DFT results

a single Co adatom at a close-packed step on the Ir(100) surface was studied in PBEsol (remark: the same calculation in r2SCAN+rVV10 missed its lab check on barriers), where its hopping activation energy on the upper side of the step, on the terrace equals 0.971 eV, its ledge diffusion barrier, hopping at the foot of the step equals 0.917 eV, its step-edge crossing barrier for a downward hop, referenced to the adatom at the upper edge equals 1.264 eV, its Ehrlich-Schwoebel (ES) barrier, hopping mechanism, as descent saddle minus terrace saddle equals 0.337 eV, its step-down diffusion barrier via atomic exchange, relative to the upper-edge site equals 1.586 eV and its Ehrlich–Schwöbel barrier via atomic exchange (saddle-point energy at the step minus that on the terrace) equals 0.659 eV.
the reaction Al(N(CH3)2)2(Cp)* → Al(N(CH3)2)2* + (Cp)* on Al/Cu-terminated η2-CuAl(001) (axes b < c < a) was studied in r2SCAN+rVV10//rev-vdW-DF2 (remark: this method puts whole depositions too far uphill; an adsorbate's ring lies on the surface, and has nearly left its metal), where its ΔE_rxn (species adsorbed separately) equals -0.35 eV.
Within r2SCAN on HSE06 geometries, an O(i)-Zr(Hf) pair in HfO2 (Pca21) (charge -1, spin 1/2, about C1 symmetry, nucleus: Zr with 8 O at 2.05 to 2.32 Å, part of the defect, 4.3 Å from the atom with the most spin) (remark: this charge is never the stable one; the electron may be partly the host's own) is found to have a CQ(⁹¹Zr) of -19.6 MHz and a Voronoi spin population of the atom of 0.022 electrons.
Within TASK on r2SCAN geometries, InGaZnO4 (R3m) doped with sulfur to 7.7×10²⁰ atoms/cm³ (1.56% of the oxygen sites) (Ga and Zn in different layers, q = 0 dopant with periodic images, nearest neighbors 1 Ga and 3 Zn, r2SCAN lattice of the undoped host, site point group 3m, no SOC) (remark: the same calculation in HSE06 missed its lab check; another form is close in energy, and other methods may prefer it) is found to have a calculated Δ(EC − EV) on doping for the host-like band edges of -0.141 eV.
Within rev-vdW-DF2, a single sodium adatom on a bare MgO(100) surface (remark: the same calculation in r2SCAN+rVV10 missed its lab check on metal adatoms) is found to have an adsorption energy relative to the free atom (negative = bound) of -0.358 eV.
Within DD-RSH-CAM, the Fe(i) defect in ceria (CeO2) (remark: a lower state may be missing; less sure for a partly filled d or f shell; r2SCAN misplaces the host's 4f levels; this method missed its lab check) is found to have a charge-state transition level (3+/2+) referenced to the VBM of 2.52 eV, a charge-state transition level (3+/2+) under the CBM of 2.61 eV, a charge-state transition level (2+/0) referenced to the VBM of 3.51 eV and a charge-state transition level (2+/0) under the CBM of 1.63 eV.
Within PBEsol + Landauer transport, the L12 Al3Sc Σ5 (310)[001] symmetric tilt boundary with Ni replacing Al (solute coverage of 0.95 nm⁻²) (remark: the same calculation in r2SCAN missed its lab check on pure metals' clean boundaries; may not be converged) is found to have a solute-induced increase in specific grain boundary resistance of 0.060 fΩ m², a RA product of 1.82 fΩ m², a mean electron reflection probability of 51.5 % and a specific Landauer conductance (per unit area) of 0.2823 ×10¹⁵ S/m².
Within r2SCAN, the Bi(Mo) defect in Mo (Im-3m) is found to have a Bi Bader charge of -0.38 e, a local magnetic moment on Bi of 0 Bohr magnetons, an Ω_rel of 6.8 Å3 and a minimum Bi-Mo distance of 2.82 angstrom.
Within optB88-vdW//rev-vdW-DF2, H2O* + Cl* → HCl* + OH* on Ti5Si3(0001) (Si/Ti termination) (remark: not checked against measurements; the program warned about an electronic state) is found to have a ΔE_rxn (species adsorbed separately) of 0.85 eV.
Within optB86b-vdW on r2SCAN geometries, Nb migration by the vacancy mechanism in Ni2Si (Pnma) (on Ni's site, paired with a vacancy of Ni, axes b < a < c) (remark: the same calculation in r2SCAN missed its lab check) is found to have an extrinsic diffusion activation energy (fixed vacancy concentration) of 1.51 eV.
An In atom (bonded to 6 O at 2.10 to 2.33 Å) in amorphous In-Ga-Zn oxide (In:Ga:Zn = 10:1:1) (defect-free, quenched sample 6) was studied in HSE06 on r2SCAN geometries (remark: such values missed their lab check, which had only other elements; a learned potential made the glass), where its ¹¹⁵In quadrupolar coupling constant C_Q equals -244 MHz.
Within PBEsol + transition-state theory with r2SCAN vibrations, the Hf(i) defect in HfAl3 (I4/mmm) (TiAl3 prototype, Pearson symbol tI8) (remark: the same calculation in r2SCAN missed its lab check on diffusion in compounds; its lowest form is Hf on Al's site plus Al interstitial; a lower path may exist) is found to have a log10(D_defect,c / cm² s⁻¹) at 300 °C of -23.8.
An O atom (bonded to 1 In and 2 Ga; 3.44 Å from the defect) at interstitial H (charge -1; as a hydroxyl; nearest metals Ga at 2.5 Å, Ga at 2.7 Å, In at 2.7 Å, In at 2.7 Å and Zn at 2.8 Å) in amorphous In-Ga-Zn-O (In:Ga:Zn = 1:4:1) was studied in HSE06 on r2SCAN geometries (remark: such values missed their lab check; a learned potential made the glass; metals trap two of the electrons, and in HSE06 such forms are almost never as stable as charge +1; includes a lasting rearrangement of the glass), where its C_Q(¹⁷O) equals 4.44 MHz.
The reaction Al(CH3)2* → AlCH3* + CH3* (decomposition of an adsorbed fragment; the group's CH3 moves to a surface Ge atom that is three or more bonds from its site, and its Al atom bonds to a surface Ge atom that is bonded to its site) at neighbouring atoms of two dimers in one row (Ge-Al(CH3)2 and Ge-CH3) on otherwise clean Ge(001)-2×1 (2.56 nm² cell) was studied in transition-state theory on HSE06-D3(BJ)//r2SCAN+rVV10 (remark: r2SCAN+rVV10 missed its lab check on barriers; a higher saddle may lie on the way; may be too high, as neighbouring dimers tilt alike at a saddle; the surface rearranged as it relaxed), where its common logarithm of the rate constant in s⁻¹ for going from an intermediate over the barrier at 300 °C equals 6.7, its common logarithm of the rate constant in s⁻¹ for going from an intermediate over the barrier at 400 °C equals 7.6 and its common logarithm of the rate constant in s⁻¹ for going from an intermediate over the barrier at 500 °C equals 8.3.
Within r2SCAN+rVV10, Mo(CO)6 adsorbed on bare Si0.5Ge0.5(100), with buckled dimers (p(2×2)) (coverage 0.82 per nm², intact) (remark: one random arrangement of the alloy; at best metastable, as a reacted form is lower in r2SCAN+rVV10) is found to have a net Bader charge of the adsorbate of -0.09 e and an adsorption-induced change in vacuum level, ΔE_vac of -0.11 eV.
Within PBEsol, adsorbed atomic F on the (110) surface of W (Im-3m) (unreconstructed, with the step along [1-11], on the vicinal (5 4 -1) surface with terraces 11.6 Å wide, one F per 8.2 Å of step, with F in the terrace's middle, bonded to 2 W of the terrace) is found to have a height h above the ideal (unrelaxed) terrace of 1.62 angstrom and a minimum F-W distance of 2.12 angstrom.
an O vacancy near the interface of orthorhombic HfO2(100) on amorphous SiO2 (5.0 Å into the amorphous SiO2 from interface 1, total charge 0, reaction: Si-Si + H2O → Si-OH + H-Si) was studied in HISS (remark: one path at one site in one model; may include a change elsewhere in the stack; not checked against measurements), where its transition-state energy, ETS, with the bare neutral site and H2O in the gas phase as the energy zero equals 1.32 eV.
Within r2SCAN+rVV10, 4H polytype SiC(11-20), adsorbed O coverage 7.5 nm⁻² on the initially clean surface (A = 1.07 nm² per surface cell) (remark: a rebuilt layer, which a real surface needn't reach; this method missed its lab check on level shifts) is found to have a HOMO level of the slab's upper half relative to vacuum of -5.60 eV and a local LUMO energy in the slab's upper half (vacuum level as zero) of -4.16 eV.
Pb on Dy's site in Dy2O3 (Ia-3) (on the 8a site with 6 O neighbours at a mean 2.28 Å) was studied in DD-RSH-CAM (remark: spin-orbit coupling matters here, and is left out; the host's gap may be too wide; this method missed its lab check; 4f levels left out), where its charge-state transition level (1+/1-) referenced to the VBM equals 3.79 eV and its charge-state transition level (1+/1-) under the CBM equals 2.94 eV.
Al substituting for Si at the Σ3 (112)[1-10] symmetric tilt grain boundary of fluorite CoSi2 (solute coverage of 2.89 nm⁻²) was studied in LAK + Landauer transport (remark: the same calculation in r2SCAN missed its lab check on pure metals' clean boundaries; may not be converged), where its solute-induced increase in specific grain boundary resistance equals 0.18 fΩ m², its RA product equals 1.98 fΩ m², its mean electron reflection probability equals 61.5 % and its specific Landauer conductance (per unit area) equals 0.3108 ×10¹⁵ S/m².
Within BEEF-vdW on rev-vdW-DF2 geometries, an ordered monolayer of the thiol C18H38S (R-SH → RS* + ½ H2, R = octadecyl) on unmodified titanium (0001) (remark: not checked against measurements; r2SCAN+rVV10's magnetism here may be an artefact; a small difference, which magnifies errors; at one density or more, without spin, though the layer may be magnetic) is found to have a ΔE per added molecule (3.85 → 4.49 molecules/nm², ΔE < 0 favorable) of -3.7 eV and a ΔE per added molecule (4.49 → 5.39 molecules/nm², ΔE < 0 favorable) of -2.2 eV.
An ordered monolayer of the phosphonic acid C6H7O3P (R-PO(OH)2 → RPO3* + H2, R = phenyl) on unmodified aluminum (111) (molecular coverage 3.63 nm⁻², 1 per periodic cell) was studied in r2SCAN+rVV10 on rev-vdW-DF2 geometries (remark: not checked against measurements; a thicker slab binds a little more weakly), where its energy change per molecule on reaction of the gas with the uncoated surface (negative if energy is released) equals -3.64 eV.
Within RPBE, Ru substituting for Ni at the NiAl(110)/Ta-terminated WC-type TaN(0001) coincidence interface (1 solute per 1.51 nm², 13:20 surface unit cell match, twist angle 16.1°, TaN strain 1.5% and -0.6%) (remark: the same calculation in r2SCAN missed its lab check; an idealized interface, with no sites tried inside the TaN; the conductor would break within itself first) is found to have a ΔW_sep per solute atom (Rice-Wang), solute on the NiAl fracture surface, negative for embrittlement of 0.22 eV.
Within r2SCAN+rVV10, the band of the wag of SiH2 bonded to C and Si (mixed with the rock of CH3 bonded to Si; Si-C stretch of CH3 bonded to Si; one mode per cell) at the reacting site after the step SiH3CH3(g) → SiH2CH3* + H* (at the two atoms of one dimer (bare Si and bare Si)) on pristine Si(001)(2×1) (A_cell = 2.4 nm²) (remark: the product may have lower forms) is found to have a harmonic normal-mode frequency of 668 cm⁻¹ and a harmonic wavenumber after deuteration (H → D) of 496 cm⁻¹.